{"compound": "amorphous phase of InGaZnO4 (3 K/ps quench)", "system": "Zn atom (bonded to 4 O; 2.91 Å from the defect) (the higher in coupling of 2 such) at an O vacancy holding one H (charge -1; as H on metal; the missing O was bonded to 2 In and 1 Zn; nearest metals Zn at 1.4 Å, Ga at 1.5 Å, In at 2.4 Å, Zn at 2.9 Å and Zn at 3.5 Å)", "method": "r2SCAN meta-GGA", "remark": "such values missed their lab check; a learned potential made the glass; metals trap two of the electrons, and in HSE06 such forms are almost never as stable as charge +1", "quadrupole coupling C_Q of ⁶⁷Zn [MHz]": 27.5, "field-gradient asymmetry η": 0.33}